Calculated properties

Crystal; Space group; System; Functional; Remark; Result
otherwise H-passivated 4H-SiC(0001) surface with bilayer-high steps; -; "reaction SiCl2(g) → SiCl2* (addition to dangling bonds; the Si atom bridges the two sites) at an atom of a step's edge and a top atom bonded to it (bare C and bare Si), 2.62 nm² cell"; r2SCAN+rVV10; "this method missed its lab check on barriers; no saddle was found"; activation barrier (from the start of the path) 0.00 eV
the gas-phase reaction Mo(OEt)6 → Mo(OEt)5 + OEt; -; -; a collision-limit estimate on PBE0-D3(BJ); not checked against measurements; "log10 of an upper bound on the high-pressure rate constant in s⁻¹ (200 °C) -0.8; log10 of an upper bound on the high-pressure rate constant in s⁻¹ (300 °C) 3.0; log10 of an upper bound on the high-pressure rate constant in s⁻¹ (400 °C) 5.7"
reaction Mo((CH3)3CN)2(N(CH3)2)* → Mo((CH3)3CN)(N(CH3)2)* + (CH3)3CN* on Mo(110); -; -; optB88-vdW//rev-vdW-DF2; "the same calculation in rev-vdW-DF2 missed its lab check; the saddle has no imaginary mode on a rigid slab"; activation barrier from the adsorbed reactant 0.36 eV
reaction CH3CHO* + O* → CH2CHO* + OH* on the Ru(0001) surface; -; -; harmonic transition-state theory on rev-vdW-DF2; this method missed its lab check on barriers; "log10 of the forward rate constant in s⁻¹ (200 °C, per site at unit coverages) 1.8; log10 of the forward rate constant in s⁻¹ (300 °C, per site at unit coverages) 3.8; log10 of the forward rate constant in s⁻¹ (400 °C, per site at unit coverages) 5.2; log10 of the backward rate constant in s⁻¹ (300 °C, per site at unit coverages) 5.4"
cyclo[C(CHC)CCHCHCH](ads) + O(ads) → cyclo[C(CHC)CCCHCH](ads) + OH(ads) on Ir(111); -; -; rev-vdW-DF2; this method missed its lab check; activation barrier from the separately adsorbed reactants 1.55 eV
•C≡Si_3 centre near the polar-face 4H-SiC/SiO2 interface; -; 0.8 Å into the 4H-SiC from interface 2, the C face, (000-1), of 4H-SiC against SiO2, total charge -1, reaction: C-H + H in a bond of the channel → bare C + H2; HISS; "one path at one site in one model; the bonds that change differ from those named; an end point may not be fully relaxed; the path dips below its end; the reactants have a lower arrangement; the same calculation in HSE06 missed its lab check"; reaction energy (final less initial state) -2.26 eV
low-density amorphous structure of InGaZnO4 at 5.24 grams per cubic centimetre; -; "O atom (bonded to 2 In and 2 Zn; 3.54 Å from the defect) at an O vacancy (charge 0; the missing O was bonded to 2 In and 1 Zn; nearest metals In at 1.6 Å, In at 1.7 Å, Zn at 2.2 Å, Ga at 3.2 Å and Zn at 3.3 Å)"; r2SCAN; "not checked against measurements; a learned potential made the glass; with the core hole its sign may differ"; "initial-state O 1s binding-energy shift (relative to its element's mean in the defect-free film) 0.43 eV; initial-state O 1s binding-energy shift (relative to the same atom without the defect) -0.13 eV"
a-SiO2 with OH coverage of 4.1 nm⁻²; -; "C atom (in a molecule with no bond to the surface; bonded to 3 F and C) of intact adsorbed CF3COOH, coverage 0.69 per nm²"; r2SCAN ΔSCF on r2SCAN+rVV10 geometries; "its lab check passed, but had no case like this; one small patch, and a learned potential made the glass; the surface is metastable, as it has a lower form"; core-level C 1s binding energy (from the vacuum level of the adsorbate-free surface, calibrated to one measured line) 298.27 eV
vacancy on the O sublattice at the 180° ferroelectric domain wall on (100) in polar orthorhombic (Pca2₁) ZrO2; -; with the tetragonal pattern reversed and the polar layers in register, charge +2, defect at (0.25, 0.75, 0.25) of the non-polar parent's cell, 3-fold O site, one defect per 51 Å² of wall; r2SCAN+rVV10; "not checked against measurements; the wall slides freely from some places; the wall is held partway through a step, so it depends on the defects' spacing; uncorrected for its images' field, which can attract the wall"; binding energy to the wall (positive if they attract) 1.056 eV
a-Al2O3 with OH coverage of 7.2 nm⁻²; -; N atom (bonded to 2 C and Si) of intact adsorbed SiH2(NMe2)2, coverage 0.90 per nm²; PBEsol ΔSCF on r2SCAN+rVV10 geometries; "its lab check passed, but had no case like this; one small patch, and a learned potential made the glass; the surface is metastable, as it has a lower form"; core-level N 1s binding energy (from the vacuum level of the adsorbate-free surface, calibrated to one measured line) 404.44 eV
bare CoSi2(111) slab whose topmost trilayer is Si–Co–Si; -; "surface Co atom (bonded to 6 Si, and to O and Mo of the adsorbate; 0.5 Å below the adsorbate-free surface's top heavy atom; one of 2 alike) beside intact adsorbed MoO2Cl2, coverage 0.91 per nm²"; r2SCAN+rVV10; partly dissociated, with a bond stretched by over 18%; "shortest bond length Co-Si 2.32 Å; longest bond length Co-Si 2.40 Å; bond length Co-O (to the adsorbate) 1.98 Å; bond length Co-Mo (to the adsorbate) 2.64 Å"
aqueous conversion of [CrO2F2] (tetrahedral, singlet) to [CrO2F2(H2O)] (square pyramidal, singlet); -; balanced by liquid water; ωB97M-V/SMD//B3LYP-D4 with no outer waters; not checked against measurements; standard Gibbs energy change at 25 °C 15.8 kJ/mol
Cl⁻ + CCl2Br⁺ ion-pair channel of gas-phase CCl3Br under electron impact; -; -; CCSD(T)//ωB97X-D3(BJ); not checked against measurements; thermochemical threshold energy at 0 K 7.35 eV
amorphous Si3N4 with 4.3 NH2 and 4.3 NH per nm²; -; "reaction RuO4 → RuO4* (in which the surface's Si-N bond parts) at a full inhibitor layer of butanoic acid (bound by nPrCOOH + NH2* → C4H7O2* + NH3; 4.3 per nm²), 1.16 nm² cell, gas at 10 Pa"; transition-state theory on r2SCAN+rVV10; "not checked against measurements; from a constrained structure, not a true saddle; its edge-sharing tetrahedra may be unusually reactive; its electronic state is in doubt; one patch of a glass that a learned potential made; the slab has a lower form; with estimated vibrations"; "log10 of the prefactor of the reaction from the adsorbed state in s⁻¹ (250 °C) 12.3; log10 of the rate constant of the reaction from the adsorbed state in s⁻¹ (250 °C) -37.8"
CoCl2(10-14); -; top Co atom (originally bonded to 5 Cl) carrying 2 OCH3 (the surface has 2 Cl fewer), 1.49 nm² cell; r2SCAN+rVV10; -; "Bader charge of the Co atom 1.27 e; total Bader charge of the ligands -1.22 e; outward displacement of the Co atom -0.08 Å; length of the Co atom's shortest bond to the surface 2.35 Å; number of the Co atom's remaining bonds to the surface 3"
pristine (100) surface of TiN; -; "reaction Ru(tmm)(CO)3 → Ru(tmm)(CO)2* + CO* (Ru(tmm)(CO)3 = tricarbonyl(trimethylenemethane)ruthenium) at a full inhibitor layer of acetylacetone (enol) (bound by Hacac → C5H7O2* + ½ H2; 3.4 per nm²), 1.78 nm² cell, gas at 10 Pa"; transition-state theory on r2SCAN+rVV10; "not checked against measurements; from a constrained structure, not a true saddle; its electronic state is in doubt; with estimated vibrations"; "Arrhenius activation energy of the reaction from the adsorbed state (250 °C) 3.12 eV; log10 of the prefactor of the reaction from the adsorbed state in s⁻¹ (250 °C) 11.3; log10 of the rate constant of the reaction from the adsorbed state in s⁻¹ (250 °C) -18.8"
homogeneous gas-phase protolytic reaction between BCl3 and (CH3)2NNH2 producing BCl2NHN(CH3)2 and HCl; -; -; transition-state theory with Eckart tunneling on ωB97M-V//ωB97X-D3(BJ); this method missed its lab check on rates; "log10 of the rate constant in cm³ molecule⁻¹ s⁻¹ (100 °C, high-pressure limit) -16.4; log10 of the rate constant in cm³ molecule⁻¹ s⁻¹ (200 °C, high-pressure limit) -16.1; log10 of the rate constant in cm³ molecule⁻¹ s⁻¹ (300 °C, high-pressure limit) -15.8; log10 of the rate constant in cm³ molecule⁻¹ s⁻¹ (400 °C, high-pressure limit) -15.6"
As_S point defect in suspended monolayer GaS; -; -; r2SCAN+rVV10; not checked against measurements; formation energy when neutral (from solid As and α-S) 2.19 eV
m-HfO2(-111) surface with mixed hydroxylation, 2.3 bridging and 2.3 terminal OH per nm²; -; reaction O-H* + HfI4 → O-HfI3* + HI (first ligand exchange), 1.31 nm² cell; r2SCAN+rVV10; other bonds change too; "zero-point correction to the activation barrier (from the adsorbed state) -0.18 eV; zero-point correction to the adsorption energy before reaction 0.04 eV"
initially clean NiSi(010) (Pnma setting, b the shortest axis) after adsorption of 3.5 Cl/nm²; -; reaction HCl(g) → Cl(surface) + 1/2 H2(g), 1.13 nm² cell; r2SCAN+rVV10; "not checked against measurements; the starting surface has a lower form"; mean reaction energy (from zero up to this coverage) -1.52 eV
Al0.67Sc0.33N (wurtzite), B content 8.33% of cation sites; -; (0001) film at -3% biaxial strain, one quasi-random Al28Sc16B4N48 cell, uniform polarization reversal through the layered hexagonal structure; r2SCAN; not checked against measurements; "switching barrier 352.5 meV per formula unit; energy of the reversed state relative to the start, with the dopants left in place 9.9 meV per formula unit"
one manganese atom on an unsupported 1T-SnS2 monolayer with two sulfur vacancies, one on each side, at the closest possible distance; -; -; r2SCAN+rVV10; this method missed its lab check; "energy relative to the free atom (at the transition state for passing through) -1.83 eV; energy relative to bulk Mn (at the transition state for passing through) 1.62 eV; energy relative to an adatom on the pristine sheet (at the transition state for passing through) 1.44 eV"
bare Si(100) in the p(2×2) buckled-dimer reconstruction; -; C atom (bonded to 3 C and N) of intact adsorbed tBuNH2, coverage 0.85 per nm²; PBEsol ΔSCF on r2SCAN+rVV10 geometries; -; core-level C 1s binding energy (from the vacuum level of the adsorbate-free surface, calibrated to one measured line) 292.02 eV
amorphous In-Ga-Zn-O (In:Ga:Zn = 4:1:1); -; "Zn atom (neighbours O at 2.00, 2.01, 2.07, 2.11 and 2.16 Å; nearest metal In at 2.81 Å), defect-free, quenched sample 3"; r2SCAN ΔSCF; "not checked against measurements; a learned potential made the glass"; core-level Zn 2p binding-energy shift (relative to its element's mean in the defect-free film) 0.05 eV
hexagonal tantalum heminitride; P-31m, No. 162; r2SCAN structure; LAK + Boltzmann transport with a constant relaxation time; "the same calculation in r2SCAN missed its lab check on Hall coefficients for a constant mean free path; so anisotropic that a polycrystal's value can lie far from the mean"; "ordinary weak-field Hall coefficient at 295 K (negative if electron-like) (field along a) -2.17 ×10⁻¹⁰ m³/C; ordinary weak-field Hall coefficient at 295 K (negative if electron-like) (field along c) 1.19 ×10⁻¹⁰ m³/C; ordinary weak-field Hall coefficient at 295 K (negative if electron-like) (averaged over directions) -1.05 ×10⁻¹⁰ m³/C"
gaseous CCl2Br⁺; -; singlet, cation of: bromodichloromethyl radical; ωB97X-D3(BJ); -; "Hirshfeld charge on the C atom 0.12 e; Hirshfeld charge on each Cl atom 0.27 e; Hirshfeld charge on the Br atom 0.33 e"
Mo substituting for Si at the coincidence interface of tetragonal MoSi2(110) with Ta-terminated WC-type TaN(0001); -; one antisite atom per 0.71 nm², matched at 4:9 surface cells, rotated by 0.1°, TaN strained by 2.8% and 2.5%; PBEsol; "not checked against measurements; an idealized interface, with no sites tried inside the TaN"; segregation energy from a substitutional site in bulk MoSi2 (negative if bound) (most stable site) -2.89 eV
the reaction SiBr2* → SiBr* + Br* on Si-terminated C49-TiSi2(021) (axes a < c < b); -; -; rev-vdW-DF2; not checked against measurements; reaction energy (each species adsorbed separately) -0.82 eV
aqueous-phase [As(HO2)3(OH)3]−; -; "octahedral, singlet, ligand bound by 3 O, protonated at O ×3; ligand, in any protonation state: peroxide"; B3LYP-D4/C-PCM with 12 explicit outer waters; -; "mean bond length from As to the ligand's O 1.898 Å; mean bond length from As to hydroxide 1.831 Å; number of hydrogen bonds donated to the outer waters 3; number of hydrogen bonds accepted from the outer waters 8"
wurtzite GaN; P63mc; vacancy on N's site, charge +1, no free-carrier scattering, 1e20 defects/cm³; PBEsol (partly with r2SCAN force constants) + T-matrix and Boltzmann transport; "the same calculation in r2SCAN missed its lab check on dopants that give free carriers; the defect's scattering is probably a little low; a lower structure may have been missed; this charge state may not be the stable one"; "lattice thermal conductivity at 300 K (perpendicular to c) 91.4 W/(m K); lattice thermal conductivity at 300 K (along c) 86.7 W/(m K)"
Mg-doped m-Hf0.5Zr0.5O2 (P21/c), 3.12 cat% Mg, with 1.56% compensating O vacancies; -; clamped to the polar phase's (111) plane at +3% biaxial strain, in its own lowest orientation, one quasi-random Zr16Hf15MgO63 cell; r2SCAN; not checked against measurements; "mean static permittivity (at fixed strain) 20.1; static permittivity normal to the film (at fixed strain, with its long axis at about 55° to the film's normal, its twofold axis at about 55° to the film's normal and the normal within its obtuse angle) 20.5; mean optical permittivity 4.75; lowest principal static permittivity (at fixed strain) 16.4; middle principal static permittivity (at fixed strain) 21.1; highest principal static permittivity (at fixed strain) 22.8"
reaction AlF* + H* → Al* + HF* on Al-terminated γ-TiAl(110); -; -; RPBE//rev-vdW-DF2; the saddle has no imaginary mode on a rigid slab; activation barrier from the separately adsorbed reactants 2.60 eV